Computed values

Q: What does DFT-r2SCAN give for hexagonal MgCo6Ge6 [No. 191] (geometry optimized at the r²SCAN level)?
A: The mean Fermi velocity v_F is 5.19 ×10⁵ m/s.

Task: estimate the RPBE result for the vacancy-mediated Cu self-diffusion jump in trigonal Cu2Al3 [No. 164] (jump vector (0.33, 0.67, -0.68) in fractional coordinates, jump length 4.14 Å) (remark: not checked against measurements; the jump passes through an intermediate minimum).
Answer: migration barrier 1.31 eV

Task: estimate the RPBE//rev-vdW-DF2 result for CH2NH2(ads) → CH2NH(ads) + H(ads) on C54-TiSi2(131) (Si/Ti termination, a < b < c).
Answer: forward activation barrier from the adsorbed reactant 1.02 eV

Q: What does r²SCAN ΔSCF give for the nearest metal to an H on metal at interstitial H (charge -1) in amorphous multicomponent oxide with In, Ga and Zn cations in a mole ratio of 3:1:2 (remark: not checked against measurements; a learned potential made the glass; some sites include a lasting rearrangement of the glass; most sites probably have a lower form)?
A: The 1σ spread of the In 3d core-level binding-energy shift over 8 sites where that atom is In is 0.21 eV.

Q: What does r²SCAN+rVV10 give for Ru(EtCp)2 adsorbed on amorphous Al2O3 with 7.2 OH per nm² (coverage 0.45 × 10¹⁴ cm⁻², molecular state) (remark: one small patch, and a learned potential made the glass; the surface is metastable, as it has a lower form)?
A: The adsorbate net charge from Bader analysis is 0.04 e and the ΔE_vac on adsorption is -0.17 eV.

Task: estimate the DFT-r2SCAN result for a Ga atom (bonded to 4 O; 2.71 Å from the defect) at interstitial H (charge -1; as a hydroxyl; nearest metals Ga at 2.5 Å, Ga at 2.7 Å, In at 2.7 Å, Ga at 3.3 Å and Zn at 3.3 Å) in low-density amorphous InGaZnO4 (5.24 g/cm³) (remark: not checked against measurements; a learned potential made the glass; metals trap two of the electrons, and in HSE06 such forms are almost never as stable as charge +1; includes a lasting rearrangement of the glass; without the cell's charged background, about 0.2 eV higher per unit of positive charge; with the core hole its sign may differ).
Answer: Ga 1s binding energy shift in the initial-state approximation, relative to the Ga mean in the pristine film -0.09 eV and Ga 1s binding energy shift in the initial-state approximation, relative to the same atom without the defect -0.05 eV

Task: estimate the DFT-HSE06 result for H in an interstitial position in monoclinic YAl3N4 [No. 8] (ordered phase of the alloy).
Answer: shortest H–N bond length, q = +1 1.02 Å and shortest H–Al bond length, q = -1 1.77 Å

Task: estimate the DFT (LDA) result for Lu-doped m-Hf0.5Zr0.5O2 (P21/c), 6.25 cat% Lu, with 1.56% compensating O vacancies (epitaxially strained to the (111) plane of the polar phase at +2% biaxial strain, in its own lowest-energy orientation, single Hf15Zr15Lu2O63 SQS) (remark: not checked against measurements).
Answer: average low-frequency dielectric constant at constant strain 19.2, static permittivity normal to the film at fixed strain, with its long axis at about 55° to the film's normal, its twofold axis at about 55° to the film's normal and the normal within its obtuse angle 19.5, average ion-clamped dielectric constant ε_∞ 5.23, smallest principal component of the clamped static dielectric tensor 16.4, intermediate principal static dielectric constant (strain-clamped) 20.2 and ε_max^S (static, largest principal value) 21.0

Task: estimate the transition-state theory on optB88-vdW//r²SCAN+rVV10 result for tetrakis(dimethylamido)zirconium adsorbed on bare W(110) (1.13 nm² cell, gas at 10 Pa) (remark: not checked against measurements).
Answer: log10 of the equilibrium site occupancy (fraction of sites) by the intact molecule at 250 °C, neglecting reactions 0.0

Q: What does harmonic transition-state theory on r²SCAN+rVV10//rev-vdW-DF2 give for the reaction Al(CH3)I* → AlI* + CH3* on Al-terminated Al3Ta(110) (remark: the same calculation in rev-vdW-DF2 missed its lab check on barriers; the saddle has no imaginary mode on a rigid slab; the surface itself rearranges)?
A: The 200 °C forward rate constant, log10(k/s⁻¹) is 2.6, the 300 °C forward rate constant, log10(k/s⁻¹) is 4.2 and the 400 °C forward rate constant, log10(k/s⁻¹) is 5.4.

Task: estimate the ωB97M-V//ωB97X-D3(BJ) result for the gas-phase electron-impact dissociative ionization e + Ni(PF3)2 → Ni(PF3)⁺ + PF3 + 2e (remark: not checked against measurements).
Answer: thermodynamic threshold (T = 0 K) 8.55 eV

Q: What does RPA@PBEsol//r²SCAN+rVV10 give for the NH2 adsorption complex on O-terminated TiN(111), with the O overlayer continuing the N sublattice at 1 ML and one third of its atoms bonded to H (coverage 1.08 × 10¹⁴ cm⁻², molecular state) (remark: not checked against measurements; an idealized termination; at best metastable, as a reacted form is lower in r2SCAN+rVV10; a bond of the surface opens)?
A: The adsorption energy E_ads (negative = exothermic) is -1.74 eV.

Q: What does DFT-PBEsol give for monoclinic (P21/c) Hf0.5Zr0.5O2 with Tm on 18.8% of the cation sites and compensating vacancies on 4.69% of the O sites (stress-free, one quasi-random Hf13Zr13Tm6O61 cell) (remark: not checked against measurements)?
A: The average ion-clamped dielectric constant ε_∞ is 4.88.

When ZrAl3 (phase not stated) is measured, the work function is 3.31 eV (1400 K, approximate).
Task: estimate the RPBE//rev-vdW-DF2 result for a (101)-oriented tetragonal zirconium trialuminide surface [No. 139] (outer planes as cut: Zr/Al/Al/Al at depths of 0.0/0.5/1.0/1.5 Å, axes: 4.0 × 4.0 × 17.3 Å) (remark: not checked against measurements).
Answer: work function φ 3.40 eV

Q: What does LDA on r²SCAN+rVV10 geometries give for the (010) 180° domain wall in orthorhombic Pca21 Hf0.625Zr0.375O2 (tetragonal component switched, polar layers matched across the boundary, locally orthorhombic Pbca, one sample of random alloy disorder on 168 sites) (remark: not checked against measurements)?
A: The domain wall energy is -34 mJ/m² and the mean barrier for the wall to move one step, held flat (with oxygen staying in its cation tetrahedron) is 576 mJ/m².

Task: estimate the r²SCAN-D4//ωB97X-D3(BJ) result for the gas-phase dissociative electron attachment e⁻ + AlH(NHtBu) → AlH⁻ + NHtBu (remark: not checked against measurements).
Answer: thermodynamic threshold (T = 0 K) 2.55 eV

Task: estimate the DFT-HSE06 result for Mo substitution at W paired with a neighbouring H adatom, free-standing 2D 2H-WS2 (remark: not checked against measurements).
Answer: formation energy when neutral (from bcc Mo, H2 gas and bcc W) 1.48 eV

Task: estimate the r²SCAN+rVV10 result for wurtzite-structure Al0.75Sc0.25N with 16.7% of its cation sites occupied by Ga ((0001) film, biaxial strain ε = -3%, one Al28Sc12Ga8N48 quasirandom cell, no domain walls).
Answer: e33 (clamped-ion) -0.78 C/m², internal-strain term of e33 1.98 C/m² and C33 (clamped-ion) 441 GPa

Q: What does harmonic transition-state theory on optB88-vdW//rev-vdW-DF2 give for HCl* dissociation into Cl* and H* on C-covered Mo(110) (5.3 C atoms nm⁻²) (slab cell with a surface area of 1.12 nm²) (remark: the same calculation in rev-vdW-DF2 missed its lab check on clean surfaces' barriers; the surface itself rearranges; the layer rearranges into a lower form than its reference; the layer has a lower arrangement that the search missed; the saddle is mainly another motion than the bond's breaking)?
A: The log10 k_b (s⁻¹ per site, unit coverages) at 300 °C is -8.7.

Task: estimate the optB88-vdW//PBE0-D3(BJ) result for the gas-phase reaction SiF3CH3 → CH3 + SiF3.
Answer: ΔH_rxn at 298 K 400.3 kJ/mol

Task: estimate the RPBE + Boltzmann transport result for Ta2AlC MAX phase (remark: the same calculation in r2SCAN missed its lab check).
Answer: ρ_a(373 K), phonon-limited 14.3 μΩ cm, ρ_ph along the c axis at 373 K 69.6 μΩ cm and ρ_ph,avg at 373 K (average over directions) 19.4 μΩ cm

Q: What does transition-state theory on RPBE//r²SCAN+rVV10 give for the reaction Si2H6(g) → Si2H5* + H* (dissociative adsorption) at the two atoms of one dimer (bare Si and bare Si) on clean 2×1-reconstructed Si(001) surface with one Ga impurity just beneath the reaction site (in-plane supercell area 2.36 nm²) (remark: r2SCAN+rVV10 missed its lab check on barriers)?
A: The log10 of the reaction rate per free site in s⁻¹ from the gas at 1 Torr and 400 °C is -1.6, the log10 of the reaction rate per free site in s⁻¹ from the gas at 1 Torr and 600 °C is -1.0, the log10 of the reaction rate per free site in s⁻¹ from the gas at 1 Torr and 800 °C is -0.5 and the log10 of the reaction rate per free site in s⁻¹ from the gas at 1 Torr and 1000 °C is -0.2.

Task: estimate the DFT-HSE06 result for a Ga-vacancy complex in c-elemental silicon (charge -1, spin 1, about C3v symmetry, nucleus: Si with 4 Si at 2.36 to 2.37 Å, 3.97 Å from the atom with the most spin, mean of 6 alike) (remark: the isotropic part lacks core polarization).
Answer: smallest-magnitude principal value of the ²⁹Si hyperfine tensor -9.73 MHz, median-magnitude eigenvalue of A(²⁹Si) -10.0 MHz and ²⁹Si principal hyperfine coupling constant of largest magnitude -16.0 MHz

Q: What does harmonic transition-state theory on r²SCAN+rVV10//rev-vdW-DF2 give for CCHCH2CCCH2CH2CO* + O* -> CCHCHCCCH2CH2CO* + OH* on Ru (0001) (remark: the same calculation in rev-vdW-DF2 missed its lab check on barriers)?
A: The log10(k_f/s⁻¹) at 200 °C, per site at unit coverages is -2.2, the log10(k_f/s⁻¹) at 300 °C, per site at unit coverages is 0.5, the log10(k_f/s⁻¹) at 400 °C, per site at unit coverages is 2.5 and the log10 k_b (s⁻¹ per site, unit coverages) at 300 °C is 3.6.